Simulation summary

Task: estimate the LDA result for InLiOTe (Pmm2) (biaxial ε_∥ = -0.8%, (001) plane).
Answer: density of states within about 0.2 eV of the Fermi level 0.234 states/eV per atom and mean Fermi velocity 4.850 10⁵ m/s

Q: What does rVV10 give for tetragonal iron selenide (remark: doubtful)?
A: The density of states within about 0.2 eV of the Fermi level is 0.775 states/eV per atom, the mean Fermi velocity is 2.413 10⁵ m/s and the Poisson's ratio (Hill average) is 0.265.

Q: What does PW91 give for Ta3SiGe4 (P-43m)?
A: The density of states within about 0.2 eV of the Fermi level is 0.669 states/eV per atom.

Task: estimate the MS2 result for Zn₃SeTe₂ (P3̄m1).
Answer: density of states within about 0.2 eV of the Fermi level 0.390 states/eV per atom

Task: estimate the GGA-PBEsol result for InPd (P3m1).
Answer: density of states within about 0.2 eV of the Fermi level 0.456 states/eV per atom and mean Fermi velocity 5.890 10⁵ m/s

Task: estimate the PBE+U result for SnZnO2 (P-4m2).
Answer: density of states within about 0.2 eV of the Fermi level 0.056 states/eV per atom

Q: What does LDA give for Zr₄CN₃ (Cmmm) (biaxial ε_∥ = +1.5%, (001) plane)?
A: The density of states within about 0.2 eV of the Fermi level is 0.290 states/eV per atom.

Task: estimate the r²SCAN result for AlZn₃PAs₂ (P6̄m2).
Answer: density of states within about 0.2 eV of the Fermi level 0.253 states/eV per atom

Task: estimate the GFN1-xTB (tight binding) result for CSi₃ (R3m) (ε_biax = +2.4% in the (0001) plane, all other strains zero).
Answer: density of states within about 0.2 eV of the Fermi level 0.052 states/eV per atom, energy relative to the unstrained cell 12.91 meV/atom and mean in-plane stress, positive in tension 5.177 GPa

Task: estimate the GGA-PBEsol result for TaNbS2Se2 (P-6m2) (on the lattice of TaReS2Se2).
Answer: density of states within about 0.2 eV of the Fermi level 0.840 states/eV per atom

Task: estimate the GGA-PBEsol result for hcp platinum (P6₃/mmc).
Answer: density of states within about 0.2 eV of the Fermi level 1.956 states/eV per atom and mean Fermi velocity 3.640 10⁵ m/s

Task: estimate the GGA-PBEsol result for BAlAsSb (Pmm2) (remark: doubtful).
Answer: density of states within about 0.2 eV of the Fermi level 0.073 states/eV per atom

Task: estimate the PBEsol+SOC result for CuAuHf₄ (C2/m).
Answer: density of states within about 0.2 eV of the Fermi level 0.509 states/eV per atom

Task: estimate the PW91 result for Mn6IrFeN2 (Fm-3m).
Answer: density of states within about 0.2 eV of the Fermi level 1.195 states/eV per atom, spin polarisation near the Fermi level 12.20 % and largest spin moment on one atom 2.935 μB

Task: estimate the LDA result for Hf2Zr3N5 (I4/mmm).
Answer: density of states within about 0.2 eV of the Fermi level 0.320 states/eV per atom

Q: What does GGA-PBE give for HfVO4 (Cmmm) (-1.5% uniaxial strain along [001], other dimensions held)?
A: The density of states within about 0.2 eV of the Fermi level is 0.547 states/eV per atom, the spin polarisation near the Fermi level is 100 %, the largest spin moment on one atom is 1.024 μB, the energy relative to the unstrained cell is 3.795 meV/atom and the uniaxial stress, positive in tension is -6.474 GPa.

Q: What does SCAN give for cubic TaSrO₃ (remark: doubtful)?
A: The density of states within about 0.2 eV of the Fermi level is 0.224 states/eV per atom.

Q: What does GGA-PBEsol give for MoW₂Si₆ (C2/m) (ε_biax = +1% in the (010) plane, all other strains zero)?
A: The density of states within about 0.2 eV of the Fermi level is 0.093 states/eV per atom, the energy relative to the unstrained cell is 4.737 meV/atom and the mean in-plane stress, positive in tension is 5.605 GPa.

Task: estimate the rSCAN result for zirconium nitride (ZrN) (P6₃/mmc) (+1.5% [112̄0] uniaxial strain).
Answer: density of states within about 0.2 eV of the Fermi level 0.257 states/eV per atom, energy relative to the unstrained cell 3.482 meV/atom and uniaxial stress, positive in tension 6.344 GPa

Task: estimate the RPBE result for cubic BiRb₃ (-0.8% [110] uniaxial strain).
Answer: density of states within about 0.2 eV of the Fermi level 0.047 states/eV per atom, energy relative to the unstrained cell 0.078 meV/atom and uniaxial stress, positive in tension -0.090 GPa

Task: estimate the GGA-PBE result for a 2D sheet of cobalt(II) bromide (CoBr₂) (remark: not the ground state).
Answer: density of states within about 0.2 eV of the Fermi level 1.181 states/eV per atom and spin polarisation near the Fermi level 66.61 %

Q: What does BLYP give for ReVNb₂ (P2/m)?
A: The density of states within about 0.2 eV of the Fermi level is 0.721 states/eV per atom and the mean Fermi velocity is 5.311 10⁵ m/s.

Q: What does PW91 give for BiInCs₂Cl₆ (P4/mmm) (strained +3% in shear between [110] and [001]) (remark: doubtful)?
A: The density of states within about 0.2 eV of the Fermi level is 0.167 states/eV per atom.

Task: estimate the LDA result for Ga₄N₃As (P3m1) (+3% uniaxial deformation along [11̄00], cell otherwise fixed).
Answer: density of states within about 0.2 eV of the Fermi level 0.110 states/eV per atom, energy relative to the unstrained cell 7.121 meV/atom and uniaxial stress, positive in tension 5.973 GPa

Task: estimate the GGA-PBE result for WTiN₂ (P4/mmm).
Answer: density of states within about 0.2 eV of the Fermi level 0.530 states/eV per atom and mean Fermi velocity 6.203 10⁵ m/s

Task: estimate the r²SCAN result for SnBaNa₂O₄ (P6̄m2) (lattice parameters set to Na₂PbSnO₄ values).
Answer: density of states within about 0.2 eV of the Fermi level 0.102 states/eV per atom

Task: estimate the MS2 result for YbReMnSb2 (P3m1) (remark: 4f moments left out).
Answer: density of states within about 0.2 eV of the Fermi level 0.470 states/eV per atom, spin polarisation near the Fermi level 36.65 % and largest spin moment on one atom 3.231 μB

Q: What does LDA give for CsGaOSe (Pmm2) (at 1.5 GPa)?
A: The density of states within about 0.2 eV of the Fermi level is 0.231 states/eV per atom and the mean Fermi velocity is 3.520 10⁵ m/s.

Q: What does r²SCAN give for Cu₂Cr₂C (P4/mmm) (remark: not the ground state; doubtful: the run may have ended in a false, metastable or unconverged electronic or spin state)?
A: The density of states within about 0.2 eV of the Fermi level is 0.619 states/eV per atom, the spin polarisation near the Fermi level is 37.84 % and the largest spin moment on one atom is 3.880 μB.

Task: estimate the GGA-PBE result for Zn₂SrGe₂ (I4/mmm) (pressurized to 1.5 GPa).
Answer: density of states within about 0.2 eV of the Fermi level 0.234 states/eV per atom

Task: estimate the WC result for OsCaBa₂O₆ (Fm3̄m) (remark: not the ground state).
Answer: density of states within about 0.2 eV of the Fermi level 0.541 states/eV per atom, spin polarisation near the Fermi level 54.77 % and largest spin moment on one atom 0.886 μB

Q: What does PBE+D3(BJ) give for 1T-niobium ditelluride (P3̄m1) (biaxial ε_∥ = +1.5%, (0001) plane)?
A: The density of states within about 0.2 eV of the Fermi level is 0.660 states/eV per atom, the mean Fermi velocity is 4.427 10⁵ m/s, the energy relative to the unstrained cell is 4.459 meV/atom and the mean in-plane stress, positive in tension is 1.847 GPa.